Computed values

[DFT (r2SCAN)] TaNbW4 (space group P-3m1), Ta-site Zr, substitution level 1/6: lattice constant a = 4.534 Å, lattice constant c = 5.569 Å, mean distance from the doped site to its 8 nearest neighbours = 2.807 Å, change in volume per atom = 0.468 %